Calculated properties

α-cristobalite SiO₂(101) slab with single (Q3) silanols at a coverage of 4.9 nm⁻², C atom (in C6H17HfN2O2; bonded to 3 H and N; one of 2 alike) of the adsorbed product of the step O-Hf(NEtMe)3* + H2O2 → O-Hf(NEtMe)2(OOH)* + HNEtMe (earlier: Hf(NEtMe)4 binds at O-H and loses NEtMe as HNEtMe), surface coverage 0.61 nm⁻²
functional: HSE06 ΔSCF on r2SCAN+rVV10 geometries
remark: not checked against measurements; the product may have lower forms
C 1s core-level shift relative to C bonded to 3 H and one N in gas-phase Hf(NEtMe)4: -0.12 eV

H/Ru(0001) (1 ML, fcc hollow), C atom (in C6H16N, which has no bond to the surface; bonded to 2 H, N and C; one of 3 alike) of reacted NEt3 (turned into C6H16N (with H from the slab, with no bond to the surface)), surface coverage 0.99 nm⁻²
functional: PBEsol ΔSCF on r2SCAN+rVV10 geometries
remark: not checked against measurements; other products may be lower; the hole is probably overscreened in this small cell; a charge-transfer final state, so the main line may lie higher
core-level C 1s binding-energy shift (relative to C bonded to 2 H, N and C in gaseous NEt3, after adding the adsorbate-free surface's work function): 1.55 eV